{"formula": "α-cristobalite silicon(IV) oxide", "case": "(100)-oriented surface, film thickness 5.0 Å", "xc": "revTPSS", "E_vac − E_VBM [eV]": 8.59, "measured": "SiO2 (amorphous): ionisation energy = 9.4 eV"}
{"formula": "AsP", "case": "neutral As(P) (site 3 of 3) in a sheet, 36 atoms per supercell", "xc": "DFT-LDA", "E_vac − E_VBM [eV]": 4.49}
{"formula": "PbSnS2", "case": "nanosheet", "xc": "r2SCAN meta-GGA", "remark": "doubtful", "E_vac − E_VBM [eV]": 4.11}
{"formula": "Na2PdC2", "sg": "#164", "case": "(11-20)-oriented surface, film thickness 6.7 Å", "xc": "r2SCAN meta-GGA", "E_vac − E_VBM [eV]": 3.97}
{"formula": "cotunnite-type plumbous fluoride", "case": "(010)-oriented surface, film thickness 9.6 Å", "xc": "DFT (PBEsol)", "E_vac − E_VBM [eV]": 6.09}
{"formula": "BiInSe3", "case": "nanosheet, with -0.8% equibiaxial strain applied in the sheet plane", "xc": "WC", "remark": "doubtful", "E_vac − E_VBM [eV]": 6.09}
{"formula": "FeNiB2", "sg": "#11", "case": "(010)-oriented surface, film thickness 7.5 Å", "xc": "DFT (PBEsol)", "remark": "doubtful", "E_vac − E_VBM [eV]": 5.35}
{"formula": "rock-salt ZnO", "sg": "Fm-3m", "case": "(110) surface, 9.2 Å film", "xc": "BLYP+D3", "E_vac − E_VBM [eV]": 4.77, "measured": "ZnO (P63mc): ionisation energy = 7.82 eV (photoemission threshold)"}